Computed values

Zr8N2O3 [C2/m], Bi at the Zr position (next to 1 N and 3 O), substitution level 1/16 | PBEsol | electronic DOS in a window of about ±0.4 eV centered on the Fermi energy: 0.488 states/eV per atom
Ru4VGe3(1 0 0) surface [I4/mmm], thickness t = 10.6 Å | PBEsol | surface formation energy: 1.5 J/m^2
Au3In2Sn, (010) film, about 8 Å thick (on the ordered crystal's own axes) | MS-PBEl (remark: doubtful) | electronic DOS in a window of about ±0.2 eV centered on the Fermi energy: 0.395 states/eV per atom
MoCrPt14 [P4/mmm], neutral Pt vacancy (site 2 of 5), 32-atom cell | PBEsol | electronic DOS in a window of about ±0.4 eV centered on the Fermi energy: 1.116 states/eV per atom | spin polarisation in the vicinity of the Fermi level: 15.08 % | net magnetic moment of the simulation cell (spin only): 4.08 μB | highest spin magnetic moment among all atomic sites: 2.464 μB
CuNiIrBa(11-20) surface [R3m], thickness t = 6.3 Å | r2SCAN | electron work function: 3.4 eV
cubic aluminium nitride [F-43m], Ru at the Al position, 3.7% Ru doping | PBEsol0 (remark: doubtful: the moment doesn't fit the electron count, so bands are partly filled on this k-mesh) | calculated largest eigenvalue gap in the neighborhood of the Fermi level: 1.593 eV | calculated ε(lowest unoccupied) − ε(highest occupied): 0.000 eV | net magnetic moment of the simulation cell (spin only): 0.750 μB | highest spin magnetic moment among all atomic sites: 0.451 μB [experiment: undoped AlN (zincblende, F-43m): band gap 5.34 eV]
GaPt2Y, film with its surfaces parallel to the (10-10) planes, slab thickness of about 11 Å, surface indexed in the ordered cell | rev-vdW-DF2 | calculated energy band gap: 0.0 eV
Hf6C [P-31m], Si at the C position, substitution level 1/4 | PBEsol | substitution energy: 2.6 eV